Hf$_3$Zr$_3$CoAlIn in P-6, #174 was studied in WC (remark: doubtful: it includes the strain energy of another functional's geometry), where its ΔH$_{mix}$ relative to Hf$_3$Zr$_3$CoIn$_2$ (P-62m) and Hf$_3$Zr$_3$CoAl$_2$ (P-62m) equals 0.037 meV per atom.